First-principles data

formula	symmetry	case	functional	remark	result	observed
orthorhombic Sn4PbSeTe4	Fmm2, no. 42	-	PBE	doubtful: the k-mesh, or the interpolation on it, may be too coarse	unit-cell edge length a 6.318 Å; lattice parameter b 6.418 Å	-
orthorhombic MoB4	Immm, no. 71	-	PBEsol	-	unit-cell edge length a 2.941 Å; lattice parameter b 4.950 Å; lattice parameter c 5.757 Å; density 5.517 g/cm³; mean nearest-neighbour distance 1.860 Å; shortest nearest-neighbor distance 1.774 Å	MoB4 (P63/mmc): density 6.176 g/cm³
monoclinic NiPt2CoFe4	Cm, no. 8	Ag dopant on a Pt site (Ag_Pt) (next to 8 Fe, 2 Ni and 2 Pt), with 12.5% silver	PBEsol	-	unit-cell edge length a 8.117 Å; lattice parameter b 3.691 Å; lattice parameter c 7.279 Å; mean dopant-site bond length (CN = 12) 2.639 Å; change in average atomic volume 0.188 %	-
tetragonal NbTa2C3	I4/mmm, no. 139	-	PBE	-	unit-cell edge length a 3.166 Å; lattice parameter c 13.46 Å	-
monoclinic Sc3Y2N5	C2/m, no. 12	-	PBEsol	-	unit-cell edge length a 10.85 Å; lattice parameter b 3.279 Å; lattice parameter c 8.043 Å	-
trigonal TiSiC2	P3m1, no. 156	N dopant on a C site (N_C) (site 8 of 8), on 1 of 24 sublattice sites	PBE	-	unit-cell edge length a 3.208 Å; lattice parameter c 21.16 Å; mean dopant-site bond length (CN = 4) 1.990 Å; change in average atomic volume -0.405 %	-
PdS2	Pbca	Au substituting for Pd, 1 in 8	PBE+D3(BJ)	-	unit-cell edge length a 5.573 Å; lattice parameter b 5.632 Å; lattice parameter c 7.025 Å; mean dopant-site bond length (CN = 4) 2.444 Å; change in average atomic volume 0.916 %	-
monoclinic BiSb3Te6	Cm, no. 8	Cl dopant on a Te site (Cl_Te) (site 4 of 6), on 1 of 18 sublattice sites	PBE+D3(BJ)	-	unit-cell edge length a 7.514 Å; lattice parameter b 4.350 Å; lattice parameter c 19.70 Å; mean dopant-site bond length (CN = 3) 2.974 Å; change in average atomic volume -0.412 %	-
hexagonal MoTaO4	P-6m2, no. 187	Ga dopant on a Mo site (Ga_Mo), on 1 of 4 sublattice sites	rev-vdW-DF2	-	unit-cell edge length a 2.922 Å; lattice parameter c 9.704 Å; mean dopant-site bond length (CN = 6) 2.084 Å; change in average atomic volume 0.155 %	-
SbI4	Imma	-	PBE+D3(BJ)	-	unit-cell edge length a 8.442 Å; lattice parameter b 8.522 Å; lattice parameter c 10.71 Å	-
trigonal Mg2CaAs2	P-3m1, no. 164	Si dopant on an As site (Si_As), on 1 of 12 sublattice sites	PBEsol	-	unit-cell edge length a 4.343 Å; lattice parameter c 7.032 Å; mean dopant-site bond length (CN = 7) 2.808 Å; change in average atomic volume 0.143 %	-
orthorhombic ordered W0.5Mo0.5O2	Cmmm, no. 65	-	PBEsol	-	unit-cell edge length a 6.954 Å; lattice parameter b 6.981 Å; lattice parameter c 2.687 Å; density 8.754 g/cm³; mean nearest-neighbour distance 1.961 Å; shortest nearest-neighbor distance 1.945 Å	-
NiPtSi	P31m	In substituting for Si (next to 6 Ni and 3 Pt), 1 in 9	PBEsol	-	unit-cell edge length a 6.521 Å; lattice parameter c 3.229 Å; mean dopant-site bond length (CN = 9) 2.687 Å; change in average atomic volume 2.450 %	-
trigonal SnZrS2Se2	P3m1, no. 156	-	PBE+D3(BJ)	-	unit-cell edge length a 3.706 Å; lattice parameter c 11.88 Å	-
trigonal ordered Ta0.5Nb0.5S0.5Se1.5	P3m1, no. 156	Te dopant on a Se site (Te_Se) (site 2 of 6), on 1 of 18 sublattice sites	PBE+D3(BJ)	-	unit-cell edge length a 3.400 Å; lattice parameter c 24.51 Å; mean dopant-site bond length (CN = 3) 2.791 Å; change in average atomic volume 0.903 %	-
SnSi3O8	C2/m	-	r2SCAN	-	unit-cell edge length a 8.560 Å; lattice parameter b 5.655 Å; lattice parameter c 4.346 Å	-
orthorhombic NbP	Fdd2, no. 43	S dopant on a P site (S_P), 10% S doping, +0.75% biaxial strain in the (110) plane	PBEsol	-	unit-cell edge length a 4.669 Å; lattice parameter b 4.726 Å; lattice parameter c 11.39 Å; mean dopant-site bond length (CN = 6) 2.526 Å; change in average atomic volume -0.146 %	-
orthorhombic ordered Hf0.5Ti0.5GeSi	F222, no. 22	-	r2SCAN	-	unit-cell edge length a 5.014 Å; lattice parameter b 8.620 Å; lattice parameter c 8.824 Å; density 7.450 g/cm³; mean nearest-neighbour distance 2.623 Å; mean Hf–neighbor distance (10 nearest neighbors) 2.794 Å	-
rhombohedral ordered YSc0.5In0.5N2	R-3m, no. 166	Sn dopant on a Sc site (Sn_Sc), on 1 of 4 sublattice sites	PBEsol	-	unit-cell edge length a 3.357 Å; lattice parameter c 32.18 Å; mean dopant-site bond length (CN = 6) 2.321 Å; change in average atomic volume 0.176 %	-
cubic CdAu2Ca	Fm-3m, no. 225	Li dopant on an Au site (Li_Au), on 1 of 16 sublattice sites	r2SCAN	-	unit-cell edge length a 6.975 Å; mean dopant-site bond length (CN = 8) 3.077 Å; change in average atomic volume 0.325 %	-
rhombohedral Al4C3	-	-	PBEsol	-	unit-cell edge length a 3.337 Å; lattice parameter c 24.98 Å; density 2.976 g/cm³; mean nearest-neighbour distance 1.965 Å; shortest nearest-neighbor distance 1.919 Å	a = 3.33, c = 24.98 Å (D7_1 type), density 2.95 g/cm³ (hexagonal, 298 K)
LaB4C2	Amm2	Ce substituting for La, 1 in 4	PBE	-	unit-cell edge length a 3.956 Å; lattice parameter b 5.984 Å; lattice parameter c 5.671 Å; mean dopant-site bond length (CN = 24) 2.982 Å; change in average atomic volume -0.654 %	-
trigonal Al2Ta3Zr3C4	P-3m1, no. 164	-	r2SCAN	-	unit-cell edge length a 3.214 Å; lattice parameter c 19.41 Å	-
orthorhombic MoW2Ge2Si4	Fmm2, no. 42	-	r2SCAN	-	unit-cell edge length a 4.597 Å; lattice parameter b 13.78 Å; lattice parameter c 7.933 Å; density 9.532 g/cm³; mean nearest-neighbour distance 2.596 Å; shortest nearest-neighbor distance 2.578 Å	-